DFT results

Formula, Symmetry, System, Functional, Result
Ti2Ru3Bi2, R3m, in the unit cell of Ti2Ru3Sb2, HSE, calculated smallest direct gap 1.262 eV
ordered Cd0.75Zn0.25Te, P3m1, -, HISS, calculated smallest direct gap 1.951 eV; hole mass (harmonic mean over directions) 0.292 m_e; shear modulus (Hill average) 17.31 GPa; Young's modulus (Hill average) 45.93 GPa; elastic constant C11 67.15 GPa; elastic constant C12 33.86 GPa
Sr3S2Se, P-3m1, -, HSE, calculated smallest direct gap 3.767 eV; hole mass (harmonic mean over directions) 0.553 m_e
BaCaGe2O6, Fm-3m, in the unit cell of BaSrGe2O6, HSE, calculated smallest direct gap 1.495 eV
Cs2CdGeCl6, Fm-3m, -, HSE12, calculated smallest direct gap 3.853 eV; hole mass (harmonic mean over directions) 0.594 m_e
Sr5MgS6, C2/m, -1.2% axial strain in the [010] direction, DD-r²SCANH, calculated smallest direct gap 4.819 eV
ordered In0.25Al0.75As, Amm2, -, HISS, calculated smallest direct gap 2.203 eV
lead metasilicate, Pm-3m, (001)-plane biaxial strain: -3%, HSE, calculated smallest direct gap 3.732 eV
ordered AlP0.2Sb0.8, I-4, -, DD-PBE0, calculated smallest direct gap 1.981 eV
CsZnI3, Cmc21, under 3 GPa pressure, MS-B86bl, calculated smallest direct gap 3.178 eV
BaGeAs2O8, C2/m, "(001) in-plane biaxial strain of -3%, no out-of-plane cell relaxation", evGW@r²SCAN, calculated smallest direct gap 6.982 eV
AgCuGa2O4, P-6m2, -, HSE, calculated smallest direct gap 3.075 eV